Task: estimate the r2SCAN on HSE06 geometries result for an In_{Sn} center in rutile tin dioxide (charge +1, spin 1, about C2v symmetry, nucleus: Sn with 6 O at 2.05 to 2.08 Å, 3.64 Å from the atom with the most spin, mean of 4 alike) (remark: the isotropic part lacks core polarization).
Answer: isotropic component of the tin-119 hyperfine tensor 16.2 MHz and anisotropic ¹¹⁹Sn hyperfine coupling constant b (A∥ = a + 2b) -0.50 MHz

Task: estimate the PBEsol on HSE06 geometries result for the (Sn_{C} + V_{C}) complex in diamond (carbon) (charge 0, spin 1, about D3d symmetry, nucleus: Sn with 6 C at 2.09 Å, part of the defect, 2.09 Å from the atom with the most spin) (remark: the isotropic part lacks core polarization).
Answer: isotropic component of the tin-119 hyperfine tensor 534 MHz and anisotropic ¹¹⁹Sn hyperfine coupling constant b (A∥ = a + 2b) -11.8 MHz

Q: What does HSE give for the (Sn_{Hf} + Sn_{Hf}) complex in m-hafnium oxide (charge +1, spin 1/2, about C1 symmetry, nucleus: Sn with 7 O at 2.03 to 2.36 Å, part of the defect, 2.17 Å from the atom with the most spin) (remark: the isotropic part lacks core polarization)?
A: The isotropic component of the tin-119 hyperfine tensor is 123 MHz and the anisotropic ¹¹⁹Sn hyperfine coupling constant b (A∥ = a + 2b) is 5.13 MHz.

Q: What does PBEsol on HSE06 geometries give for Sn on Y's site in cubic Y2O3 (Ia-3) (charge 0, spin 1/2, on the Y site with 6 O at a mean 2.28 Å, about S6 symmetry, nucleus: Sn with 6 O at 2.27 to 2.28 Å, part of the defect and with the most spin) (remark: this charge is never the stable one; the isotropic part lacks core polarization)?
A: The isotropic component of the tin-119 hyperfine tensor is -19996 MHz and the anisotropic ¹¹⁹Sn hyperfine coupling constant b (A∥ = a + 2b) is -5.29 MHz.